compound & symmetry & case & theory & result \\
\hline
rhombohedral trinickel disulfide & - & (0001) surface, t$_{film}$ = 4.7 Å & DFT (PBE) & work function φ 5.1 eV \\
ordered PtGe$_{0.5}$Si$_{0.5}$ & #11 & - & PET-OMAD-S (machine-learned potential) & E$_f$ -0.6 eV/atom \\